First-principles data

* Mo₃Ta in Immm, No. 71: GGA-PBEsol near-Fermi-level density of states (DOS, window half-width ≈ 0.4 eV) 0.502 states/eV per atom, G_VRH 116.0 GPa, E_VRH 303.7 GPa, Voigt-Reuss-Hill Poisson ratio ν_VRH 0.309, longitudinal sound speed in the polycrystalline material 5.833 km/s, transverse wave speed cT in a polycrystalline solid 3.069 km/s
* AlCa₃Cu₂Ni₆ in C2/m, No. 12, neutral vacancy on the calcium sublattice (16-fold site), 36-atom simulation cell: BEEF-vdW near-Fermi-level density of states (DOS, window half-width ≈ 0.4 eV) 0.671 states/eV per atom
* MnTe₆Ti₂, chlorine-for-tellurium substitution (next to 2 Mn and 1 Ti) in a sheet, substituted fraction x = 1/18: r²SCAN near-Fermi-level density of states (DOS, window half-width ≈ 0.4 eV) 0.329 states/eV per atom, spin polarization ratio near the Fermi energy 39.61 %, total magnetic moment per cell 11.22 Bohr magnetons, maximum local spin moment 3.999 Bohr magnetons
* CdPPt₅ in P4/mmm, No. 123, neutral phosphorus antisite on the platinum site (11-fold site), 28-atom simulation cell: HSE06 near-Fermi-level density of states (DOS, window half-width ≈ 0.4 eV) 0.237 states/eV per atom
* Sc3O in P6322, neutral C interstitial, 24-atom cell: GGA-PBEsol near-Fermi-level density of states (DOS, window half-width ≈ 0.4 eV) 1.096 states/eV per atom
* Ag₅Al in P4/mmm, No. 123, neutral aluminum antisite on the silver site (site 3 of 3), 24-atom simulation cell: HSE12s near-Fermi-level density of states (DOS, window half-width ≈ 0.4 eV) 0.223 states/eV per atom
* Al₇CuY₂ in P4mm, No. 99, neutral vacancy on the aluminum sublattice (site 1 of 5), 30-atom simulation cell: GGA-PBEsol near-Fermi-level density of states (DOS, window half-width ≈ 0.4 eV) 0.340 states/eV per atom
* CGaTi₂ MAX phase in P6₃/mmc, No. 194, oxygen-for-carbon substitution, substituted fraction x = 1/8: r²SCAN near-Fermi-level density of states (DOS, window half-width ≈ 0.4 eV) 0.361 states/eV per atom
* HfZr2O in Pnna, neutral Zr interstitial, 32-atom cell: r²SCAN+D3(BJ) near-Fermi-level density of states (DOS, window half-width ≈ 0.4 eV) 0.552 states/eV per atom
* Ca₂MoO₆Sc in C2/m, No. 12: r²SCAN near-Fermi-level density of states (DOS, window half-width ≈ 0.4 eV) 0.215 states/eV per atom, spin polarization ratio near the Fermi energy 92.07 %, maximum local spin moment 0.602 Bohr magnetons
* Al₄Nb₂Ni₃Ru₃ in P1, No. 1, neutral ruthenium antisite on the nickel site (site 2 of 3), 36-atom simulation cell: WC near-Fermi-level density of states (DOS, window half-width ≈ 0.4 eV) 0.547 states/eV per atom
* Ni₃Ta₄ in Cmmm, No. 65, neutral nickel antisite on the tantalum site (14-fold site), 28-atom simulation cell: HISS near-Fermi-level density of states (DOS, window half-width ≈ 0.4 eV) 0.570 states/eV per atom
* MgNi3 in P-4m2, neutral Ni vacancy (12-fold site), 24-atom cell: HISS near-Fermi-level density of states (DOS, window half-width ≈ 0.4 eV) 0.523 states/eV per atom
* Mo₅Ta₁₁ in Pm, No. 6, neutral molybdenum antisite on the tantalum site (site 2 of 8), 32-atom simulation cell: HSE12s near-Fermi-level density of states (DOS, window half-width ≈ 0.4 eV) 0.858 states/eV per atom
* Pd₂SbY in P6₃/mmc, No. 194, neutral interstitial boron, 32-atom simulation cell: r²SCAN+SOC near-Fermi-level density of states (DOS, window half-width ≈ 0.4 eV) 0.475 states/eV per atom
* In₃La₃Rh₂ in P1̄, No. 2, neutral vacancy on the indium sublattice (3-fold site), 32-atom simulation cell: GGA-PBEsol near-Fermi-level density of states (DOS, window half-width ≈ 0.4 eV) 0.605 states/eV per atom
* In₆Rh in P4/mmm, No. 123, zinc-for-indium substitution (site 1 of 3), with 8.33% zinc: r²SCAN near-Fermi-level density of states (DOS, window half-width ≈ 0.4 eV) 0.378 states/eV per atom
* As₃Ca₂Pd₆ in P31m, No. 157, neutral arsenic antisite on the palladium site (10-fold site), 33-atom simulation cell: TM near-Fermi-level density of states (DOS, window half-width ≈ 0.4 eV) 0.376 states/eV per atom
* FeGa₃Ge₂La₃ in P31m, No. 157: r²SCAN+rVV10 near-Fermi-level density of states (DOS, window half-width ≈ 0.4 eV) 0.455 states/eV per atom
* As₃Ca₂Mg₅N₂ in I4/mmm, No. 139: WC near-Fermi-level density of states (DOS, window half-width ≈ 0.4 eV) 0.468 states/eV per atom
* AsSc₂Se in R3̄m, No. 166: OFR2 near-Fermi-level density of states (DOS, window half-width ≈ 0.4 eV) 0.427 states/eV per atom
* ordered Ta₀.₅Nb₀.₅C in R3̄m, No. 166: optB88-vdW near-Fermi-level density of states (DOS, window half-width ≈ 0.4 eV) 0.347 states/eV per atom
* CuPd₉Sn₂ in P4/mmm, No. 123, aluminum-for-tin substitution, substituted fraction x = 1/4: HSE06 near-Fermi-level density of states (DOS, window half-width ≈ 0.4 eV) 0.523 states/eV per atom
* C₆CrTi₃V₂ in C2/m, No. 12, hafnium-for-titanium substitution (site 1 of 2), substituted fraction x = 1/6: HSE06 (remark: doubtful: the cell isn't fully relaxed) near-Fermi-level density of states (DOS, window half-width ≈ 0.4 eV) 0.170 states/eV per atom, spin polarization ratio near the Fermi energy -21.30 %, total magnetic moment per cell 4.778 Bohr magnetons, maximum local spin moment 2.273 Bohr magnetons